DFT results

According to PET-MAD-S 1.6+D3(BJ) (machine-learned potential), GeC (#216) (cell parameters taken from SiC) has an incompressibility of 353 GPa.
According to PBE, Mg2HfSnO6 (#123) has a calculated bandgap energy of 0.69 eV.
At the vdW-DF-C09 level, MnCo (#38) shows a magnetic moment per atom of 0.00 μB per atom.
At the revPBE+D3(BJ) level, ordered GaSe0.5S0.5 (#164) shows a C33 of 59.04 GPa, a C44 of 12.64 GPa and a Poisson's ratio (Hill) of 0.250.
According to HSE06@PBE, ordered Ge2.5Si0.5N4 (#82) (ε_biax = +1% in the (001) plane) has a calculated bandgap energy of 3.42 eV.
At the HSE06@PBE level, ordered Sn0.5Ge0.5O (#129) shows a calculated bandgap energy of 1.54 eV.
According to PBE, Ge3Si (P3m1) (remark: without LO-TO splitting) has a highest phonon wavenumber at q = 0 (without LO–TO splitting) of 382 cm-1.
At the PBEsol level, CdZn2Te3 (#119) (applied [001]–[110] shear of +4.5%) shows an E_strain of 5.009 meV atom⁻¹ and a τ_shear of 1.182 GPa.
At the HSE06@PBE level, Ge2As2Te5 (#164) ((0001) plane strained biaxially by +2.4%, remaining dimensions unchanged) shows a calculated minimum direct energy gap of 0.681 eV.
At the LDA level, FeNiP2Br2 (Pm) (-2.4% biaxial strain in the (001) plane) shows a density of states within about 0.2 eV of the Fermi energy of 0.560 states/eV per atom.
According to PBE, an ultrathin sheet of TiTaS2Te2 has a WF of 4.57 eV.
At the HSE06 level, a sheet of VBr3 (+0.5% biaxial strain in its plane) shows a largest atomic spin magnetic moment of 1.910 μB.
At the PW91 level, Cr2Nb4C3 (#164) (remark: doubtful) shows a density of states within about 0.2 eV of the Fermi energy of 0.665 states/eV per atom.
In experiments on SiC (F-43m), the band gap is 2.2 eV (3C, bulk). According to HSE06@PBE, β-SiC has a calculated bandgap energy of 2.27 eV.
According to MACE-MPA-0 (machine-learned potential), Sr2CaOsO6 (#225) has a V/N of 14.4 Å^3/atom.
According to PBE, ZrNbCl6 (Fm-3m) (remark: without LO-TO splitting) has a highest phonon wavenumber at q = 0 (without LO–TO splitting) of 380 cm-1.
According to SevenNet-0 (machine-learned potential), Rb2CuCl4 (Cmce) (+2% biaxial strain in the (001) plane) has an E_strain of 2.067 meV atom⁻¹ and an average in-plane stress (tensile positive) of 0.539 GPa.
At the PET-OMat-S (machine-learned potential) level, Co3Ir2Si10 (#166) shows a softest optical mode frequency at q = 0 (negative if unstable) of 49.57 cm-1.
At the PBE level, NbZrO4 (#115) (ε_biax = +0.5% in the (100) plane) shows a density of states within about 0.2 eV of the Fermi energy of 0.653 states/eV per atom, an E_strain of 0.348 meV atom⁻¹ and an average in-plane stress (tensile positive) of 1.302 GPa.
According to LDA, a sheet of CdNi2Br6 (+2% uniaxial strain in its plane, at right angles to a shortest lattice vector) has a calculated bandgap energy of 0.58 eV.
According to PET-OMat-S (machine-learned potential), NiCuAl (P3m1) has a softest optical mode frequency at q = 0 (negative if unstable) of 109.0 cm-1.
At the PW91 level, LaAlO3 (#140) shows a CBM effective mass of 0.56 m_0.
At the MACE-MPA-0 (machine-learned potential) level, Na4Au3 (#65) ((001) plane strained biaxially by +1%, remaining dimensions unchanged) shows an E_strain of 0.855 meV atom⁻¹ and an average in-plane stress (tensile positive) of 0.597 GPa.
At the PET-MAD-S 1.6 (machine-learned potential) level, PbSi5C6 (#156) shows a V/N of 11.6 Å^3/atom.
At the vdW-DF-cx level, HfSnS4 (#12) (cell parameters taken from TiSnS4) shows a density of states within about 0.4 eV of the Fermi energy of 0.106 states/eV per atom.
At the SevenNet-0 (machine-learned potential) level, MgGeO2 (#62) (remark: doubtful: it includes the strain energy of another functional's geometry) shows a ΔE_f of -1.89 eV per atom.
According to r2SCAN, ZrCoH3 (#63) (ferromagnetic order) (remark: doubtful) has a ΔE_f of -0.44 eV per atom.
At the PBE level, paraelectric LiNbO3 (R-3c) (-1% biaxial strain in the (11-20) plane) shows a lattice strain perpendicular to the (11-20) planes of 0.598 %.
According to PBEsol, an ultrathin sheet of Hf4P2Se3SCl2 has a lattice parameter along the a axis of 7.301 Å, a lattice constant b of 12.72 Å, a mean NN distance of 2.547 Å and a thickness excluding van der Waals radii of 3.122 Å.
At the PET-OMat-S (machine-learned potential) level, LaRhGa3 (I4mm) shows a ΔE_f of -0.70 eV per atom.
According to SevenNet-0+D3(BJ) (machine-learned potential), Ti2SiO6 (C222) has a V/N of 17.8 Å^3/atom.
According to WC, an ultrathin sheet of TlI (under an in-plane biaxial strain of +0.5%) has a CBM effective mass of 0.28 m_0.